Computed values

r2SCAN ΔSCF on r2SCAN+rVV10 geometries gives a surface Si atom (bonded to 3 Si, and to F of the adsorbate; 0.4 Å below the adsorbate-free surface's top heavy atom) beside intact adsorbed TaF5 on pristine p(2×2)-reconstructed Si(100) with buckled dimers (surface coverage 0.85 nm⁻²) (remark: its lab check passed, but had no case like this; partly dissociated, with a bond stretched by over 18%) a core-level Si 2p3/2 binding energy (from the vacuum level of the adsorbate-free surface, calibrated to one measured line) of 105.35 eV, a core-level Si 2p3/2 binding-energy shift (relative to the substrate's own line) of 1.10 eV, an initial-state part of the Si 2p3/2 shift (relative to the substrate's own line) of 0.86 eV and a final-state (screening) part of the Si 2p3/2 shift (relative to the substrate's own line) of 0.24 eV. RPBE ΔSCF on r2SCAN+rVV10 geometries gives a Si atom (in H4Si2; bonded to 2 H and Si, and to 3 Co of the surface; one of 2 alike) of reacted Si2H6 (split into H4Si2 (on Co) and 2 × H (on Co)) on bare Co(0001) (coverage 1.19 per nm²) (remark: its lab check passed, but had no case like this; other products may be lower) a core-level Si 2p3/2 binding energy (from the Fermi level, calibrated to one measured line) of 99.43 eV. PBEsol ΔSCF on r2SCAN+rVV10 geometries predicts that a Si atom (in C4H12NSi; bonded to 2 C and N, and to Ge of the surface) of reacted SiMe2(NMe2)2 (split into C4H12NSi (on Ge and Si) and C2H6N (on Si)) on buckled-dimer Si$_{0.5}$Ge$_{0.5}$(100)p(2×2) surface without adsorbates (surface coverage 0.82 nm⁻²) (remark: its lab check passed, but had no case like this; one random arrangement of the alloy; other products may be lower) has a core-level Si 2p3/2 binding energy (from the vacuum level of the adsorbate-free surface, calibrated to one measured line) of 105.97 eV and a core-level Si 2p3/2 binding-energy shift (relative to the substrate's own line) of 1.68 eV. PBEsol ΔSCF on r2SCAN+rVV10 geometries predicts that a surface Si atom (bonded to 3 Co and 2 Si, and to N of the adsorbate; 0.1 Å above the adsorbate-free surface's top heavy atom) beside intact adsorbed Sn(NMe2)4 on bare CoSi2(111), ending in a Si-Co-Si trilayer (coverage 0.91 per nm²) (remark: its lab check passed, but had no case like this; partly dissociated, with a bond stretched by over 18%; at best metastable, as a reacted form is lower) has a core-level Si 2p3/2 binding energy (from the Fermi level, calibrated to one measured line) of 99.67 eV and a core-level Si 2p3/2 binding-energy shift (relative to the substrate's own line) of 0.09 eV. r2SCAN ΔSCF on r2SCAN+rVV10 geometries gives a surface Si atom (bonded to 5 O; 2.0 Å below the adsorbate-free surface's top heavy atom) beside reacted SiPh(OMe)3 (split into C8H11O2Si (on O) and CH3O (on Si)) on SiO$_{2}$ (amorphous, dried, strained and exposed Si, free OH: 1.4/nm²) (surface coverage 0.69 nm⁻²) (remark: its lab check passed, but had no case like this; one small patch, and a learned potential made the glass; the surface is metastable, as it has a lower form; other products may be lower) a core-level Si 2p3/2 binding energy (from the vacuum level of the adsorbate-free surface, calibrated to one measured line) of 109.55 eV, a core-level Si 2p3/2 binding-energy shift (relative to the substrate's own line) of 0.74 eV, an initial-state part of the Si 2p3/2 shift (relative to the substrate's own line) of 0.96 eV and a final-state (screening) part of the Si 2p3/2 shift (relative to the substrate's own line) of -0.22 eV. PBEsol ΔSCF on r2SCAN+rVV10 geometries predicts that a surface Si atom (bonded to 4 Ni and Si, and to C of the adsorbate; 0.2 Å above the adsorbate-free surface's top heavy atom) beside reacted CH2F2 (split into CH2F (on Si) and F (on Si)) on bare Pnma-NiSi(010) (shortest cell edge along b) (surface coverage 0.89 nm⁻²) (remark: its lab check passed, but had no case like this; the thin slab distorts; the surface is metastable, as it has a lower form; other products may be lower) has a core-level Si 2p3/2 binding energy (from the Fermi level, calibrated to one measured line) of 99.37 eV and a core-level Si 2p3/2 binding-energy shift (relative to the substrate's own line) of -0.40 eV. HSE06 ΔSCF on r2SCAN+rVV10 geometries predicts that a Si atom (bonded to 4 Cl, and to 2 O of the surface) of intact adsorbed SiCl4 on amorphous HfO2 with 6.7 OH per nm² (coverage 0.84 per nm²) (remark: its lab check passed, but had no case like this; one small patch, and a learned potential made the glass; at best metastable, as a reacted form is lower) has a core-level Si 2p3/2 binding energy (from the vacuum level of the adsorbate-free surface, calibrated to one measured line) of 107.83 eV. PBEsol ΔSCF on r2SCAN+rVV10 geometries predicts that a Si atom (bonded to N and 3 C) of intact adsorbed trimethyl(pyrrolidino)silane on 0.25 ML O(hcp)/Ru(0001)-(2×2) (surface coverage 0.99 nm⁻²) (remark: its lab check passed, but had no case like this; the hole is probably overscreened in this small cell) has a core-level Si 2p3/2 binding energy (from the Fermi level, calibrated to one measured line) of 100.46 eV. PBEsol ΔSCF on r2SCAN+rVV10 geometries predicts that a surface Si atom (bonded to 3 N, and to O of the adsorbate; 2.2 Å below the adsorbate-free surface's top heavy atom) beside reacted MeCHO (inserted into a surface Si-N bond) on amorphous Si$_{3}$N$_{4}$ with areal densities of 4.3 × 10¹⁴ NH$_{2}$/cm² and 4.3 × 10¹⁴ NH/cm² (surface coverage 0.86 nm⁻²) (remark: its lab check passed, but had no case like this; one small patch, and a learned potential made the glass; the surface is metastable, as it has a lower form; other products may be lower) has a core-level Si 2p3/2 binding energy (from the vacuum level of the adsorbate-free surface, calibrated to one measured line) of 105.11 eV and a core-level Si 2p3/2 binding-energy shift (relative to the substrate's own line) of 0.00 eV. RPBE ΔSCF on r2SCAN+rVV10 geometries predicts that a Si atom (in C2H6ClSi; bonded to 2 C and Cl, and to Ni of the surface) of reacted SiMe2Cl2 (split into C2H6ClSi (on Al and Ni) and Cl (on Al and Ni)) on clean NiAl(110) slab (surface coverage 1.08 nm⁻²) (remark: its lab check passed, but had no case like this; other products may be lower) has a core-level Si 2p3/2 binding energy (from the Fermi level, calibrated to one measured line) of 100.31 eV.